First-principles data

NaCl-type InP was studied in r2SCAN, where its bulk modulus equals 85 GPa. Measurements on it find a bulk modulus of 130 GPa (NaCl, high-pressure phase, extrapolated to zero pressure, ADXD). Within Boltzmann equation in r2SCAN+rVV10, with Hg's mass set to 65.4, tetragonal Ag2HgGeTe4 [I-4] (temperature: 300, mass of: Hg, mass: 65.4) is found to have a share of the lattice thermal conductivity that is tunnelling between modes at 300 K by the Boltzmann equation in r2SCAN, with one element's mass changed of 22.13 %, a share of the heat-carrying phonons' scattering that is by four-phonon collisions at 300 K by the Boltzmann equation in r2SCAN, with one element's mass changed of 32.8 %, a free path beyond which half of the heat is carried at 300 K by the Boltzmann equation in r2SCAN, with one element's mass changed of 6.7 nm, a lattice thermal conductivity along a at 300 K by the Boltzmann equation in r2SCAN, with one element's mass changed of 0.55 W/(m K), a lattice thermal conductivity along b at 300 K by the Boltzmann equation in r2SCAN, with one element's mass changed of 0.55 W/(m K) and a lattice thermal conductivity along c at 300 K by the Boltzmann equation in r2SCAN, with one element's mass changed of 0.48 W/(m K). orthorhombic LiSrSb [Pnma] was studied in HSE06, where its calculated band gap equals 1.18 eV. orthorhombic MgGeN2 [Pna21] (temperature: 300, mass of: Ge, mass: 118.7) was studied in Boltzmann equation in the hybrid HSE06, with Ge's mass set to 118.7, where its share of the lattice thermal conductivity that is tunnelling between modes at 300 K by the Boltzmann equation in HSE06, with one element's mass changed equals 0.31 %, its share of the heat-carrying phonons' scattering that is by four-phonon collisions at 300 K by the Boltzmann equation in HSE06, with one element's mass changed equals 1.9 %, its free path beyond which half of the heat is carried at 300 K by the Boltzmann equation in HSE06, with one element's mass changed equals 381.4 nm, its lattice thermal conductivity along a at 300 K by the Boltzmann equation in HSE06, with one element's mass changed equals 55.89 W/(m K), its lattice thermal conductivity along b at 300 K by the Boltzmann equation in HSE06, with one element's mass changed equals 58.27 W/(m K) and its lattice thermal conductivity along c at 300 K by the Boltzmann equation in HSE06, with one element's mass changed equals 61.21 W/(m K). Within r2SCAN, orthorhombic CaLaGe3 [Fmmm] is found to have a volume of 26.0 Å³/atom. Within r2SCAN+U, orthorhombic TiVO4 [Cmmm] is found to have a shear modulus of 126 GPa and a Young's modulus of 324 GPa. Within r2SCAN+rVV10, the (110) surface of tetragonal ZnSiBi2 [I-42d] is found to have a work function of 4.35 eV. Within Boltzmann equation in r2SCAN+U, ErVO4 [I41/amd] (temperature: 300) is found to have a mean lattice thermal conductivity at 300 K by the Boltzmann equation in r2SCAN+U of 7.82 W/(m K), a lattice thermal conductivity in r2SCAN+U at 300 K in the worst direction of 7.31 W/(m K), a ratio of the lattice thermal conductivity in r2SCAN+U at 300 K in the best direction to that in the worst of 1.21, a mean width of the phonons, as a share of their frequency, in r2SCAN+U at 300 K of 2.1 % and a share of the lattice thermal conductivity that is tunnelling between modes at 300 K by the Boltzmann equation in r2SCAN+U of 4.56 %.